Calculated properties

Task: estimate the DFT-r2SCAN result for Al$_3$YLa$_2$O$_9$ [P4/mmm, no. 123].
Answer: volume 10.6 Å³ per atom

Task: estimate the DFT-PBE result for Ga$_2$YLaO$_6$ [P4/mmm, no. 123].
Answer: elastic stiffness coefficient c$_{33}$ 312.4 GPa and elastic stiffness coefficient c$_{44}$ 94.32 GPa

Task: estimate the DFT-r2SCAN result for CuAl5 [P-3m1] (remark: without LO-TO splitting).
Answer: maximum zone-center phonon frequency (no LO-TO splitting) 343 cm⁻¹

When ZrS2 (P-3m1) is measured, the band gap is 1.68 eV (n-type).
Task: estimate the DFT-HSE06 result for ZrS2 [P-3m1].
Answer: calculated electronic band gap 1.42 eV

Task: estimate the PET-OMat-S (machine-learned potential) result for EuCuP [P63/mmc].
Answer: volume 19.5 Å³ per atom

Q: What does rev-vdW-DF2 give for FeOCl [P2/c, no. 13] (+0.5% uniaxial strain along [100])?
A: The largest on-site spin moment is 3.552 μ_B, the strain energy is 0.107 meV atom⁻¹ and the stress along the uniaxial loading direction (positive for tension) is 0.489 GPa.

Task: estimate the PET-MAD-S 1.6 (machine-learned potential) result for ZnMg$_2$O$_3$ [Immm, no. 71] (+2% biaxial strain in the (010) plane).
Answer: strain energy 6.496 meV atom⁻¹ and mean in-plane stress σ$_∥$ (positive = tensile) 5.223 GPa

Q: What does DFT-PBE give for In$_2$YN$_3$ [P$\bar{3}$m1, no. 164] (on the lattice of YSc2N3) (remark: doubtful)?
A: The one-third of the trace of the high-frequency dielectric tensor is 9.004 and the zero-frequency electronic refractive index (directional average) is 3.001.

Q: What does PET-OMAD-S (machine-learned potential) give for SnSi$_4$C$_5$ [P3m1, no. 156]?
A: The volume is 11.4 Å³ per atom.

Q: What does DFT-PBEsol give for VBiTe$_4$ [P$\bar{6}$m2, no. 187]?
A: The average DOS within approximately ±0.2 eV of the Fermi level is 0.623 states/eV per atom, the electron spin polarization in an energy window around E$_F$ is -23.90 % and the largest on-site spin moment is 0.732 μ_B.

Q: What does DFT-PBEsol give for Ti$_2$WHfO$_8$ [Pm, no. 6] (+1% biaxial strain in the (001) plane, other dimensions held)?
A: The mean NN distance is 1.975 Å, the minimum first-shell distance around Ti is 1.926 Å and the longest center-to-vertex distance in the Ti coordination polyhedron is 2.070 Å.

Experimentally, Ni (Fm-3m) has a Poisson's ratio of 0.309 (polycrystal, static optical interferometry), a longitudinal speed of sound of 5.6 km/s (approximate) and a transverse speed of sound of 3000 m/s (298 K). Experimentally, Ni (fcc, Fm-3m) has a shear modulus of 76 GPa and a Young's modulus of 199.5 GPa.
Task: estimate the EAM (force field) result for hcp Ni [P6$_3$/mmc, no. 194].
Answer: arithmetic mean of the Voigt and Reuss shear moduli 78.90 GPa, Young's modulus E in the Hill approximation 205.9 GPa, structural energy difference ΔE relative to the fcc phase 2.40 meV atom⁻¹, Poisson's ratio ν$_H$ in the Hill approximation 0.305, longitudinal wave velocity of the polycrystalline aggregate 5.606 km s⁻¹ and speed of sound (shear waves, polycrystal) 2.969 km s⁻¹

Q: What does DFT-PBEsol give for FeTeS [Pmn2$_1$, no. 31] (+2.25% shear strain between [001] and [100])?
A: The mean NN distance is 2.331 Å, the minimum first-shell distance around Te is 2.452 Å and the longest center-to-vertex distance in the Te coordination polyhedron is 2.592 Å.

Experiment gives PtCo (P4/mmm) a density of 15.5 g/cm³ (equiatomic permanent-magnet alloy).
Task: estimate the DFT-PBEsol result for Bh-ordered PtCo.
Answer: ρ$_{calc}$ 16.11 g cm⁻³, mean NN distance 2.612 Å, lattice parameter a 2.680 Å, length of lattice vector c 4.209 Å and avg. NN distance at the Pt site (12 neighbors) 2.646 Å

Task: estimate the PBE+U result for VCu$_3$Rb$_4$F$_{12}$ [I4/mmm, no. 139].
Answer: largest on-site spin moment 1.910 μ_B

Task: estimate the SevenNet-0+D3(BJ) (machine-learned potential) result for InLiBr$_4$ [Cmmm, no. 65].
Answer: lowest optical-branch frequency at the BZ center (negative for an imaginary mode) -73.73 cm⁻¹

Q: What does DFT-r2SCAN give for Sr4Cr6TeO16 [C2]?
A: The magnetic moment is 0.00 μ_B/atom.

Task: estimate the DFT-PBEsol result for Mo$_3$Nb [Cmmm, no. 65].
Answer: average DOS within approximately ±0.2 eV of the Fermi level 0.504 states/eV per atom and average Fermi velocity 7.231 10⁵ m/s

Task: estimate the MACE-MPA-0 (machine-learned potential) result for Zn$_3$HgO$_4$ [P3m1, no. 156].
Answer: elastic stiffness coefficient c$_{44}$ 10.10 GPa, Poisson's ratio ν$_H$ in the Hill approximation 0.406, longitudinal wave velocity of the polycrystalline aggregate 4.424 km s⁻¹, speed of sound (shear waves, polycrystal) 1.756 km s⁻¹ and Debye characteristic temperature from elastic data 247.5 K

Q: What does rSCAN give for GeSiCSn [Pmm2, no. 25] (remark: doubtful: it includes the strain energy of another functional's geometry)?
A: The ΔE$_f$ is 0.45 eV atom⁻¹.

Q: What does DFT-PBEsol give for Ga$_3$InAl$_2$Sb$_6$ [P31m, no. 157]?
A: The volume is 29.8 Å³ per atom.

Task: estimate the MACE-MPA-0 (machine-learned potential) result for CsRbI2 [P-3m1].
Answer: arithmetic mean of the Voigt and Reuss shear moduli 4.33 GPa, Young's modulus E in the Hill approximation 11.02 GPa, elastic stiffness coefficient c$_{11}$ 11.28 GPa, elastic stiffness coefficient c$_{12}$ 4.80 GPa, elastic stiffness coefficient c$_{13}$ 6.25 GPa and elastic stiffness coefficient c$_{33}$ 18.41 GPa

Q: What does DFT-PBEsol give for Mg2CdZn3O6 [R3] (+1.2% uniaxial strain along [0001])?
A: The strain averaged over the two transverse directions is -0.389 %.

Q: What does DFT-PBEsol give for NbWS4 [P21/c] (at 5 GPa)?
A: The volume is 16.9 Å³ per atom.

Task: estimate the DFT-PBE result for a nanosheet of NbCoS$_4$.
Answer: WF 5.26 eV

Q: What does DFT-PBEsol give for HfGeSi$_2$O$_8$ [Imm2, no. 44] (at 10 GPa)?
A: The harmonic average of the effective mass of holes over crystal directions is 1.499 m_e.

Task: estimate the DFT-r2SCAN result for TiNbVN3 [Imm2] (+3.38% shear strain between [100] and [001]).
Answer: calculated electronic band gap 0.00 eV

Task: estimate the HSE06@PBE result for Mo$_4$S$_5$Se$_3$ [Pm, no. 6] (-0.8% biaxial strain in the (001) plane).
Answer: calculated electronic band gap 1.23 eV

Q: What does DFT-r2SCAN give for Os$_2$P$_2$NI [Pc, no. 7] (remark: doubtful: it includes the strain energy of another functional's geometry)?
A: The ΔE$_f$ is 0.37 eV atom⁻¹.

Q: What does WC give for In$_2$Cu$_3$Ni$_3$ [R3m, no. 160] (at 3 GPa)?
A: The average DOS within approximately ±0.2 eV of the Fermi level is 0.529 states/eV per atom.

Task: estimate the DFT-PBE result for Ti$_2$InRbO$_6$ [I$\bar{4}$2m, no. 121] (at 4 GPa).
Answer: volume 11.7 Å³ per atom

Q: What does DFT-r2SCAN give for a nanosheet of CuCa$_2$O$_2$Br$_2$ (+0.8% biaxial strain in its plane)?
A: The lowest optical-branch frequency at the BZ center (negative for an imaginary mode) is 55.80 cm⁻¹.